First-principles data

Compound	Symmetry	Case	Functional	Remark	Calculated band gap [eV]	expt.
KAlS₂	#40	-	DD-PBE0	-	5.57	-
La₂Zn₂PSbO₂	#99	uniaxial ε_[100] = +3%, ε_⊥ = 0	r2SCAN+SOC	doubtful: the gap is so narrow that the bands may be crossed or inverted	0.09	-
PbSnTe₂	#160	under uniaxial strain of -2.4% in the [11̄00] direction	GGA-PBEsol	-	0.00	-
ordered Ge₀.₅Si₀.₅O₂	#65	ε_biax = -2% in the (001) plane	GAM	-	3.05	-
Na₂GeN₂	#139	ε_biax = -0.75% in the (100) plane	PBEsol+SOC	-	0.46	-
TiNb₂Ga	#131	in the unit cell of TiNb₂Sn	GGA-PBEsol	-	0.00	-
GdCuO₂	#194	at p = 3 GPa	HSE	-	3.82	-
Ru₂PtIn	#139	-	SCAN	-	0.00	-
α-O	-	at p = 3 GPa	r2SCAN+D3(BJ)	-	2.16	-
perovskite KMgF3	Pm-3m	+3.38% shear strain between [001] and [110]	HSEsol	-	9.54	-
InNbO4	I-4m2	-	M06-SX	-	3.93	-
In₅Sb₃Se₃	#25	-	GGA-PBEsol	-	0.00	-
BaLaNi₂P₂	#164	-	AM05	-	0.00	-
ordered NaRbS₀.₅Se₀.₅	#99	-	r²SCAN	-	1.89	-
ordered CdS₀.₂₅Se₀.₅Te₀.₂₅	#115	at p = 6 GPa	HSE	-	1.60	-
PbSiP2	I-42d	on the lattice of CdSiP2	SCAN+rVV10	-	0.00	-
Hf₂Co	#140	-	DFT-LDA	-	0.00	Hf2Co (E9_3, Fd-3m): band gap 0 eV (a metal, no gap)
Ba₂LaRuO₆	#148	under uniaxial strain of +2% in the [0001] direction	HSE	not the ground state	2.24	-
CdZn₂S₃	#119	+2.25% biaxial strain in (001), no Poisson relaxation	GGA-PBEsol	-	1.44	-
PtNi₂Si₄	#166	at p = 3 GPa	HSEsol	-	0.00	-
NaBrF₂	#194	at p = 8 GPa	GGA-PBEsol	-	0.89	-
Zn4AsPN6	Cm	+2% biaxial strain in the (010) plane, other dimensions held	HSE	-	3.16	-
B2 YIn	#221	-	HSE	-	0.00	-
t-ZrO₂	-	+4.5% shear, axes [100] and [001]	DFT-LDA	-	3.83	unstrained ZrO2 (tetragonal, P42/nmc): band gap 5.8 eV
NaZn₂GaO₄	#121	ε_biax = +2% in the (110) plane	GGA-PBEsol	-	1.51	-
TlInZnSiTe₄	#23	under uniaxial strain of +1.5% in the [100] direction	HISS	-	0.71	-
Cs2TaOBr4Cl	I4mm	-	r²SCAN	-	2.50	-
hexagonal La2O3	P-3m1	-3% uniaxial strain along [11-20]	GGA-PBEsol	-	3.59	unstrained La2O3 (hexagonal, P-3m1): band gap 5.8 eV
PdCo₈	#139	ε_biax = +1% in the (001) plane	HSEsol	-	0.00	-
LaPtIn₃	#42	-	HSEsol	-	0.00	-
BiSb₃STe₅	#160	-	DD-r2SCANH	-	0.50	-
paramontroseite VO₂	-	+2.4% biaxial strain in (010), no Poisson relaxation	HSE	doubtful	1.18	unstrained VO2 (monoclinic): band gap 0.6 eV (semiconducting phase, approximate value)